Computed values

Formula  Symmetry  Theory  Highest zone-center phonon frequency of the computed cell [cm-1]
Bi3SbSi2O10  P1, No. 1  MACE-MPA-0+D3(BJ) (machine-learned potential)  988.7